Simulation summary

## self-supporting (110) sphalerite-type ZnO film (F-43m) containing 10 cation layers, indexed on a 4.5 × 4.5 × 4.5 Å cell, 2×2 cell, with 3 H2O taken up on each face per 58 Å² cell
r2SCAN+rVV10 results
remark: not checked against measurements
surface stress along the cell's 6.43 Å edge (positive if tensile): 2.44 N/m
surface stress perpendicular to the cell's 6.43 Å edge (positive if tensile): -0.17 N/m
magnitude of the shear surface stress along the cell's 6.43 Å edge: 0.00 N/m